First-principles data

[HSE] Ca2MgTe3 (space group Immm): ΔEf = -1.52 eV atom⁻¹
[HSE] DyRbO2 (space group R-3m, #166): density of states within about 0.2 eV of the Fermi energy = 0.558 states/eV per atom, DOS spin polarization near EF = -100 %, maximum atom-resolved spin moment = 4.919 Bohr magnetons
[HSE06+BSE] CdRbSbBr3Cl3 (space group P1, #1): exciton binding energy (lowest direct state) = 0.919 eV, lowest bright exciton energy = 3.055 eV, refractive index at 589 nm including excitonic effects = 2.221
[GGA-PBEsol] InPtRh2 (space group I4/mmm, #139), (100) slab, 6.0 Å thick film: density of states within about 0.2 eV of the Fermi energy = 1.266 states/eV per atom
[MACE-MPA-0 (machine-learned potential)] arsenic selenide (As2Se3) (space group C2/m, #12), Ti atom occupying an As lattice site (3-fold site), 1 of 12 replaced (remark: doubtful: it includes the strain energy of another functional's geometry): substitutional energy = -2.22 eV
[MGGAC] Ag2TeI6 (space group P-31m, #162), 2D form, number of layers: 4: calculated minimum direct energy gap = 1.909 eV
[GGA-PBEsol] MoZrO5 (space group C2/c, #15) (remark: doubtful: it relaxed to a cell whose proportions differ from the given one's by over 8%): bulk modulus = 36 GPa
[r²SCAN+D3(BJ)-ATM] TiScLa2O6 (space group P2_1/c, #14) (remark: doubtful: it includes the strain energy of another functional's geometry): ΔEf = -3.71 eV atom⁻¹
[HSE] In8CuCoPd2 (space group I4/mmm, #139): V/N = 21.0 A^3/atom
[r²SCAN] ordered Ba0.5Sr1.5Zn (space group C2/m, #12), (110) slab, 8.6 Å thick film: calculated E_gap = 0.00 eV
[GGA-PBEsol] La2MnNiO6 (space group P21/c), (010) surface, 10.8 Å film: E_vac − E_CBM = 4.65 eV
[vdW-DF3-opt1] In4Se3S (space group Imm2): calculated largest Eg near the Fermi energy = 0.260 eV, calculated energy gap between occupied and unoccupied states = 0.260 eV
[r²SCAN] ZnPt5 (space group P4/mmm, #123), Ga atom occupying a Pt lattice site (site 2 of 3), 1 of 20 replaced: density of states within about 0.4 eV of the Fermi energy = 0.897 states/eV per atom
[GGA-PBEsol] YScNi2Zn (space group Imm2) (remark: without LO-TO splitting): highest optical phonon frequency at Γ = 239 cm^-1
[r²SCAN] La3Pd2NiSn3 (space group P31m), Al substituting for Sn, 1 in 9: lattice constant a = 7.651 Å, c-axis lattice parameter = 4.111 Å, average distance from the dopant site to its 12 nearest neighbors = 3.136 Å, volume change per atom = -0.946 %
[EAM (force field)] W3Fe (space group Fm-3m, #225), (110) slab, 8.7 Å thick film: surface energy = 2.48 J m-2
[optPBE-vdW] LaAcK2S4 (space group P2/m, #10), neutral Ac vacancy, supercell of 32 atoms: cell spin magnetic moment = 2.999 Bohr magnetons, maximum atom-resolved spin moment = 0.267 Bohr magnetons
[r²SCAN] TiGdO3 (space group Pnma, #62), (100) slab, 8.4 Å thick film: magnetic moment = 1.60 μB/atom
[HSE12s] hexagonal plutonium(III) oxide (remark: doubtful): density of states within about 0.2 eV of the Fermi energy = 0.465 states/eV per atom, DOS spin polarization near EF = 100 %
[r²SCAN+SOC] Ga2MgGeN4 (space group I-42m, #121) (remark: doubtful: it includes the strain energy of another functional's geometry): ΔEf = -0.67 eV atom⁻¹
[r²SCAN+rVV10] Mo2Pb3CaO10 (space group Pmm2, #25) (remark: doubtful): reciprocal of the direction-averaged inverse hole effective mass = 1.200 m0
[DFT-LDA] PtSn2VS8 (space group Cm, #8), 2D form, number of layers: 2 (remark: doubtful): E_vac − E_CBM = 5.97 eV
[vdW-DF3-opt1] SnGe5 (space group Pmm2, #25), neutral Ge-on-Sn antisite, supercell size: 24 atoms, chemical potential limit: Sn-rich (remark: doubtful: it includes the strain energy of another functional's geometry): defect formation energy = -0.16 eV
[SevenNet-l3i5 (machine-learned potential)] normal spinel nickel aluminum oxide: bulk modulus = 202 GPa